DFT results

At the vdW-DF level, Ga replacing Ge (GaGe) (site 2 of 3) in Ge3Si3N8 (No. 6) (1/6 substitution) (remark: doubtful: the moment doesn't fit the electron count, so bands are partly filled on this k-mesh) shows a total magnetic moment per cell of 0.750 Bohr magnetons and a largest local spin magnetic moment μ_spin of 0.252 Bohr magnetons.